Simulation summary

Ga2 N1 P1 (space group Pmc2_1) | GGA-PBEsol | highest zone-center phonon frequency of the computed cell: 582.1 cm⁻¹ | formation energy referenced to the P63mc phases of GaN and GaP: 164.0 meV atom⁻¹
CaFeOS (space group P21), -1.2% biaxial strain in the (100) plane | HSE | highest zone-center phonon frequency of the computed cell: 591.6 cm⁻¹ | largest single-site spin moment (m_max): 3.312 μB | strain energy per atom: 2.298 meV atom⁻¹ | direction-averaged in-plane stress σip (positive for tension): -1.714 GPa
SnGeO4 (space group I41md) | r²SCAN | highest zone-center phonon frequency of the computed cell: 831.3 cm⁻¹ | formation energy referenced to the P42/mnm phases of GeO2 and SnO2: 49.89 meV atom⁻¹
C8 Ca3 Mg1 (space group Immm) | GGA-PBEsol | highest zone-center phonon frequency of the computed cell: 1983 cm⁻¹
Sc2AlF9 (space group P-3m1) | r²SCAN+D3(BJ)-ATM | highest zone-center phonon frequency of the computed cell: 703.4 cm⁻¹ | formation energy referenced to the Pm-3m phases of AlF3 and ScF3: -0.643 meV atom⁻¹
ordered MgS0.25Se0.75 (space group Amm2) | SevenNet-l3i5 (machine-learned potential) | highest zone-center phonon frequency of the computed cell: 309.1 cm⁻¹
H6 Hf2 Te3 Ti1 (space group Cm) | r²SCAN | highest zone-center phonon frequency of the computed cell: 1315 cm⁻¹ | formation energy referenced to the R3m phases of HfTeH2 and TiTeH2: 8.331 meV atom⁻¹
Rb2Li2MgZnSe4 (space group C222) | r²SCAN | highest zone-center phonon frequency of the computed cell: 423.7 cm⁻¹ | formation energy referenced to the I-4m2 phases of RbLiZnSe2 and RbLiMgSe2: 3.183 meV atom⁻¹
Cs2SnBrCl3I2 (space group Fmm2) | r²SCAN | highest zone-center phonon frequency of the computed cell: 277.7 cm⁻¹ | formation energy referenced to the I4/mmm phases of Cs2SnBr4I2 and Cs2SnCl4I2: 2.134 meV atom⁻¹
ordered K0.5Na0.5CuSe (space group P-3m1) | HSE | highest zone-center phonon frequency of the computed cell: 207.9 cm⁻¹
BeMg3TeS3 (space group Cm) | r²SCAN | highest zone-center phonon frequency of the computed cell: 468.9 cm⁻¹ | formation energy referenced to the Cm phases of BeMg3Te4 and BeMg3S4: 78.89 meV atom⁻¹
barium peroxide (space group Immm) | r²SCAN | highest zone-center phonon frequency of the computed cell: 870.6 cm⁻¹
Zn2SnSiSb3P (space group P1) | HSE | highest zone-center phonon frequency of the computed cell: 422.3 cm⁻¹ | formation energy referenced to the I-4 phases of Zn2SnSiP4 and Zn2SnSiSb4: 26.96 meV atom⁻¹
antiperovskite Sr3SnO (space group Pm-3m) | vdW-DF2 | highest zone-center phonon frequency of the computed cell: 304.8 cm⁻¹
Ga1 Ge1 S1 Sb1 (space group P3m1) | rVV10 | highest zone-center phonon frequency of the computed cell: 269.6 cm⁻¹
Ge2 S1 Se1 Sn1 Te1 (space group Cm) | r²SCAN (remark: doubtful: it relaxed to a cell whose proportions differ from the given one's by over 8%) | highest zone-center phonon frequency of the computed cell: 277.5 cm⁻¹ | formation energy referenced to the P3m1 phases of SnGe2SeTe2 and SnGe2SeS2: 12.50 meV atom⁻¹
Ag1 In1 Sn1 (space group Ima2) | r²SCAN (remark: doubtful: the k-mesh, or the interpolation on it, may be too coarse) | highest zone-center phonon frequency of the computed cell: 157.2 cm⁻¹
Rb2NaInICl3 (space group Pm) | HSE | highest zone-center phonon frequency of the computed cell: 158.4 cm⁻¹
NaLiTiF6 (space group P312) | r²SCAN | highest zone-center phonon frequency of the computed cell: 602.9 cm⁻¹ | formation energy referenced to the P-31m phases of Li2TiF6 and Na2TiF6: 15.31 meV atom⁻¹
MoWTe4 (space group Pmm2) | rVV10 | highest zone-center phonon frequency of the computed cell: 264.0 cm⁻¹ | formation energy referenced to the P-6m2 phases of MoTe2 and WTe2: -1.393 meV atom⁻¹
tungsten ditelluride (space group P-6m2) | rVV10 | highest zone-center phonon frequency of the computed cell: 229.0 cm⁻¹
Ag1 Te2 Y1 (space group P-42_1m) | r²SCAN | highest zone-center phonon frequency of the computed cell: 157.3 cm⁻¹
F4 In1 Y1 (space group C2/c) | r²SCAN | highest zone-center phonon frequency of the computed cell: 527.8 cm⁻¹
Al1 Ga1 O4 Zn1 (space group Imma) | GGA-PBEsol | highest zone-center phonon frequency of the computed cell: 713.4 cm⁻¹ | formation energy referenced to the Fd-3m phases of ZnGa2O4 and ZnAl2O4: 7.106 meV atom⁻¹
Ba1 Bi2 O6 (space group P-31m) | r²SCAN | highest zone-center phonon frequency of the computed cell: 571.3 cm⁻¹
In1 La1 Te2 (space group R3m) | r²SCAN | highest zone-center phonon frequency of the computed cell: 133.1 cm⁻¹
K5ClI4 (space group Immm) | r²SCAN | highest zone-center phonon frequency of the computed cell: 145.5 cm⁻¹
Cl2 F1 Y1 (space group C2/c) | r²SCAN | highest zone-center phonon frequency of the computed cell: 470.4 cm⁻¹
ordered In0.25Al0.5Ga0.25P0.75As0.25 (space group Amm2) | GFN1-xTB (tight binding) | highest zone-center phonon frequency of the computed cell: 383.2 cm⁻¹ | formation energy referenced to the Amm2 phases of InGa3P3As and InAl3P3As: -31.74 meV atom⁻¹
Cs2Na2Mg4Sb3As (space group I4mm) | GGA-PBEsol | highest zone-center phonon frequency of the computed cell: 306.3 cm⁻¹ | formation energy referenced to the P4mm phases of CsNaMg2Sb2 and CsNaMg2As2: 13.85 meV atom⁻¹
ordered In0.5Ga0.5VO4 (space group C2/m) | r²SCAN | highest zone-center phonon frequency of the computed cell: 953.6 cm⁻¹ | formation energy referenced to the Cmcm phases of InVO4 and GaVO4: -0.901 meV atom⁻¹
ordered LaAlSe1.5S0.5 (space group Pm) | r²SCAN | highest zone-center phonon frequency of the computed cell: 353.3 cm⁻¹